Calculated properties

When a slab model of the (001) surface of Ti₂Co (≈10-Å-thick layer, film plane {100} in the underlying cubic frame, outermost Ti exchanged for Zr) is calculated with MS-PBEl, the work function is 3.7 eV.